{"formula": "cesium lithium chromium fluoride (Cs2LiCr3F12)", "sg": "R-3m, No. 166", "xc": "r2SCAN+U", "local magnetic moment on Cr [μB]": 2.37}
{"formula": "cesium chromium plutonium oxide (Cs2CrPu3O12)", "sg": "C2/m, No. 12", "xc": "r2SCAN+U", "local magnetic moment on Cr [μB]": 2.25}
{"formula": "Ta4Mn3Fe", "sg": "Pmmm", "xc": "r²SCAN", "local magnetic moment on Fe [μB]": 1.37}
{"formula": "Sc6CoRh5 intermetallic", "sg": "Cmmm, No. 65", "xc": "r²SCAN", "local magnetic moment on Co [μB]": 1.32}